r²SCAN+U predicts that yttrium cobalt tungsten oxide (YCoW2O8) in P-1 has an incompressibility of 158 GPa.
r²SCAN gives tantalum germanide (Ta3Ge) in I-4 an incompressibility of 211 GPa.
r²SCAN+rVV10 predicts that GaCuSiSe4 in I-4 has an incompressibility of 48 GPa.
PBEsol predicts that Pt5InSi in P4/mmm has an incompressibility of 228 GPa.
r²SCAN gives titanium palladium phosphide (Ti5Pd4P4) in I4/m an incompressibility of 176 GPa.
r²SCAN predicts that Hf4CN3 in R-3m has an incompressibility of 271 GPa.
r²SCAN gives niobium nitride (Nb5N6) in P63/mcm an incompressibility of 288 GPa.
r²SCAN gives intermetallic YMoFe11 in Imm2 an incompressibility of 146 GPa.
r²SCAN predicts that intermetallic Ni4ZnAl3 in Pmmm has an incompressibility of 174 GPa.
r²SCAN gives Ti4Cu2O in Fd-3m (no spin) an incompressibility of 167 GPa.
r²SCAN predicts that cesium magnesium fluoride (Cs3Mg2F7) in I4/mmm has an incompressibility of 46 GPa.
r²SCAN gives LaPS3 in Pna21 an incompressibility of 42 GPa.
r²SCAN gives SrTeS3 in Pna21 an incompressibility of 28 GPa.
r²SCAN predicts that Cu2AgPS4 in Pmn21 has an incompressibility of 77 GPa.
r²SCAN+rVV10 gives Ba5Sb2O2 in P4/mmm an incompressibility of 42 GPa.
r²SCAN predicts that distorted antiperovskite Ca3AsN has an incompressibility of 65 GPa.
r²SCAN+rVV10 gives aluminum tin telluride (Al2SnTe) in I-42d an incompressibility of 48 GPa.
r²SCAN predicts that In4AsP3 in I-42m has an incompressibility of 66 GPa.
r²SCAN predicts that β-Li3BN2 has an incompressibility of 66 GPa.
r²SCAN predicts that intermetallic VMnCoGa in P-43m has an incompressibility of 98 GPa.
r²SCAN predicts that calcium gallium tin nitride (CaGa2SnN4) in I-42m has an incompressibility of 147 GPa.
r²SCAN predicts that intermetallic Hf5CoSn3 in P63/mcm has an incompressibility of 124 GPa.
r²SCAN predicts that intermetallic Zr5AlSn3 in P63/mcm has an incompressibility of 112 GPa.
r²SCAN predicts that iron nickel silicide (Fe3NiSi) in R3m has an incompressibility of 207 GPa.